Calculated properties

At the DFT (PBEsol) level, alpha-NaFeO2-type SrHfN2 (R-3m) shows a lowest ω_opt(Γ) (< 0 if imaginary) of 101.9 cm-1.
According to PET-MAD-S 1.6 (machine-learned potential), monoclinic Sr3NF3 (P2_1/m) has a lowest ω_opt(Γ) (< 0 if imaginary) of 56.50 cm-1.
According to HSE06 hybrid DFT, tetragonal Ta4MoW5 (P4/mmm) has a lowest ω_opt(Γ) (< 0 if imaginary) of 46.01 cm-1.
According to r2SCAN meta-GGA, orthorhombic Na2PdS2 (Cmc2_1) has a lowest ω_opt(Γ) (< 0 if imaginary) of 35.00 cm-1.
At the r2SCAN meta-GGA level, orthorhombic CaLaCu (Cmcm) shows a lowest ω_opt(Γ) (< 0 if imaginary) of 46.40 cm-1.
At the DFT (PBEsol) level, trigonal In4P2AsSb (P3m1) (-1% (0001) biaxial strain) shows a lowest ω_opt(Γ) (< 0 if imaginary) of 28.51 cm-1.
At the DFT-LDA level, tetragonal LaHfIr2 (P4/mmm) shows a lowest ω_opt(Γ) (< 0 if imaginary) of 71.66 cm-1.
According to DFT (PBEsol), hexagonal Ti2GeN (P6_3/mmc) has a lowest ω_opt(Γ) (< 0 if imaginary) of 97.84 cm-1, a phonon-limited basal-plane resistivity at 300 K of 13.09 μΩ cm, a phonon resistivity ρph parallel to c at T = 300 K of 39.32 μΩ cm, a dimensionless electron–phonon coupling λel-ph of 0.386 and an electronic MFP λe (T = 300 K) of 6.565 nm.